First-principles data

## Al2Au2Sr, (100)-oriented film, film thickness ~9 Å, plane indexed on the ordered lattice, Ge replacing the outermost Al atoms
PBEsol results
mean nearest-neighbor separation: 2.692 Å
vertical distance between the top and bottom atoms: 6.614 Å
distance from a substituted site to the nearest host atom in the film: 2.562 Å

## trigonal PdCo2La6(11-20) (P-31m), 10.4 Å thick film
r²SCAN results
mean nearest-neighbor separation: 2.620 Å
distance between the top and bottom atomic planes of the slab: 8.877 Å
shortest interatomic distance: 2.278 Å

## monoclinic NiNb2Ge2(100) (C2/m), 17.1 Å thick film
r²SCAN results
mean nearest-neighbor separation: 2.454 Å
distance between the top and bottom atomic planes of the slab: 16.54 Å
shortest interatomic distance: 2.258 Å

## tetragonal Ga2CuPdBa(110) (P4/nmm), 4.4 Å thick film
r²SCAN results
mean nearest-neighbor separation: 2.591 Å
distance between the top and bottom atomic planes of the slab: 2.820 Å
shortest interatomic distance: 2.441 Å

## trigonal AuPdSb2(10-10) (P-3m1), 3.7 Å thick film
r²SCAN results
mean nearest-neighbor separation: 2.715 Å
distance between the top and bottom atomic planes of the slab: 1.964 Å
shortest interatomic distance: 2.689 Å

## SrCa4Mg (P4/mmm), (101) surface, 11.6 Å film
r²SCAN results
mean nearest-neighbor separation: 3.659 Å
distance between the top and bottom atomic planes of the slab: 10.39 Å
shortest interatomic distance: 3.338 Å

## tetragonal Cu4PdPt4(100) (I4/mmm), 8.0 Å thick film
r²SCAN results
mean nearest-neighbor separation: 2.563 Å
distance between the top and bottom atomic planes of the slab: 6.571 Å
shortest interatomic distance: 2.448 Å

## tetragonal CuSr2(101) (I4/mcm), 10.3 Å thick film
r²SCAN results
mean nearest-neighbor separation: 2.896 Å
distance between the top and bottom atomic planes of the slab: 8.761 Å
shortest interatomic distance: 2.444 Å

## VCoPtPd (I-4m2), (100) surface, 5.6 Å film
PBEsol results
remark: doubtful
mean nearest-neighbor separation: 2.574 Å
distance between the top and bottom atomic planes of the slab: 3.859 Å
shortest interatomic distance: 2.539 Å

## tetragonal Fe7Mn(100) (I4/mmm), 7.9 Å thick film
PBEsol results
mean nearest-neighbor separation: 2.384 Å
distance between the top and bottom atomic planes of the slab: 5.894 Å
shortest interatomic distance: 2.376 Å

## rhombohedral SrTiO3 (strontium titanium oxide) (R-3), (11-20) surface plane, 5.4 Å thick film
HSE06 results
mean nearest-neighbor separation: 1.957 Å
distance between the top and bottom atomic planes of the slab: 4.733 Å
shortest interatomic distance: 1.767 Å

## monoclinic Nb2YO6(010) (C2/m), 5.7 Å thick film
r²SCAN results
mean nearest-neighbor separation: 1.942 Å
distance between the top and bottom atomic planes of the slab: 4.673 Å
shortest interatomic distance: 1.800 Å

## cubic InZnY2(110) (Fm-3m), 7.7 Å thick film
r²SCAN results
mean nearest-neighbor separation: 3.124 Å
distance between the top and bottom atomic planes of the slab: 5.428 Å
shortest interatomic distance: 3.064 Å

## trigonal Y3C2(11-20) (P-3m1), 3.6 Å thick film
r²SCAN results
mean nearest-neighbor separation: 2.214 Å
distance between the top and bottom atomic planes of the slab: 1.847 Å
shortest interatomic distance: 2.173 Å

## monoclinic Al2Sr3Ge4(110) (C2/m), 11.8 Å thick film
r²SCAN results
mean nearest-neighbor separation: 2.740 Å
distance between the top and bottom atomic planes of the slab: 10.96 Å
shortest interatomic distance: 2.498 Å

## hexagonal Rh5Cr(10-10) (P-62m), 12.0 Å thick film
r²SCAN results
mean nearest-neighbor separation: 2.577 Å
distance between the top and bottom atomic planes of the slab: 10.64 Å
shortest interatomic distance: 2.526 Å

## Sc5Ru4Rh (P4/mmm), (110) surface, 4.5 Å film
r²SCAN results
mean nearest-neighbor separation: 2.585 Å
distance between the top and bottom atomic planes of the slab: 3.439 Å
shortest interatomic distance: 2.474 Å

## ZrWO4 (I41/amd), (110) surface, 3.5 Å film
r²SCAN results
mean nearest-neighbor separation: 2.000 Å
distance between the top and bottom atomic planes of the slab: 2.123 Å
shortest interatomic distance: 1.987 Å

## rhombohedral Al2Ga2N3P(11-20) (R3m), 6.5 Å thick film
r²SCAN results
mean nearest-neighbor separation: 1.908 Å
distance between the top and bottom atomic planes of the slab: 6.436 Å
shortest interatomic distance: 1.804 Å

## tetragonal CaSr4S5(100) (I4/mmm), 6.3 Å thick film
HSE06 results
mean nearest-neighbor separation: 2.909 Å
distance between the top and bottom atomic planes of the slab: 4.202 Å
shortest interatomic distance: 2.818 Å

## LaAuGe, (11-20) film, about 9 Å thick (on the ordered crystal's own axes), with Ag for the outermost Au
PBEsol results
mean nearest-neighbor separation: 2.736 Å
vertical distance between the top and bottom atoms: 6.767 Å
distance from a substituted site to the nearest host atom in the film: 2.533 Å

## rhombohedral Al2PSb(11-20) (R3m), 10.3 Å thick film
HSE06 results
mean nearest-neighbor separation: 2.455 Å
distance between the top and bottom atomic planes of the slab: 9.317 Å
shortest interatomic distance: 2.303 Å

## Ag5Ga4 (I4/mmm), (110) surface, 7.0 Å film
r²SCAN results
mean nearest-neighbor separation: 2.821 Å
distance between the top and bottom atomic planes of the slab: 4.855 Å
shortest interatomic distance: 2.809 Å

## rhombohedral ZnAgPt2Sc4(11-20) (R-3m), 9.3 Å thick film
r²SCAN results
mean nearest-neighbor separation: 2.738 Å
distance between the top and bottom atomic planes of the slab: 7.152 Å
shortest interatomic distance: 2.621 Å

## hexagonal ZnCdMgSe3(10-10) (P63mc), 3.6 Å thick film
HSE06 results
mean nearest-neighbor separation: 2.459 Å
distance between the top and bottom atomic planes of the slab: 2.201 Å
shortest interatomic distance: 2.383 Å

## rhombohedral LuNaO2(10-10) (R-3m), 5.7 Å thick film
r²SCAN results
mean nearest-neighbor separation: 2.082 Å
distance between the top and bottom atomic planes of the slab: 10.35 Å
shortest interatomic distance: 1.946 Å

## Li2SiO3 (Cmc21), (110) surface, 9.3 Å film
r²SCAN results
mean nearest-neighbor separation: 1.694 Å
distance between the top and bottom atomic planes of the slab: 9.218 Å
shortest interatomic distance: 1.566 Å

## C14 Mg2Lu (P63/mmc), (10-10) surface, 15.4 Å film
r²SCAN results
mean nearest-neighbor separation: 3.076 Å
distance between the top and bottom atomic planes of the slab: 14.15 Å
shortest interatomic distance: 2.848 Å

## LaYBi (I4/mmm), (100) surface, 8.9 Å film
r²SCAN results
mean nearest-neighbor separation: 3.175 Å
distance between the top and bottom atomic planes of the slab: 7.463 Å
shortest interatomic distance: 3.121 Å

## orthorhombic Al2Fe3B2(100) (Cmmm), 7.2 Å thick film
PBEsol results
mean nearest-neighbor separation: 2.078 Å
distance between the top and bottom atomic planes of the slab: 6.056 Å
shortest interatomic distance: 1.729 Å

## monoclinic Sc6SiSe5(010) (C2/m), 17.2 Å thick film
r²SCAN results
mean nearest-neighbor separation: 2.638 Å
distance between the top and bottom atomic planes of the slab: 15.71 Å
shortest interatomic distance: 2.511 Å

## monoclinic VHfSe3Te (Cm), two-dimensional (2D) nanosheet, 1-layer-thick film
rVV10 results
mean nearest-neighbor separation: 2.623 Å
vertical distance between the top and bottom atoms: 3.527 Å
unit-cell parameter a: 3.639 Å
b-axis length: 6.401 Å